Computed values

ωB97M-V//r2SCAN+rVV10 gives the reaction O-H* + InCp → O-In* + CpH (InCp = (cyclopentadienyl)indium) on amorphous HfO$_2$ with 6.7 OH/nm² (1.19 nm² supercell) (remark: r2SCAN+rVV10 missed its lab check on barriers; one patch of a glass that a learned potential made) an activation barrier (from the adsorbed state) of 1.12 eV and a transition-state energy (relative to the separated reactants) of 0.16 eV.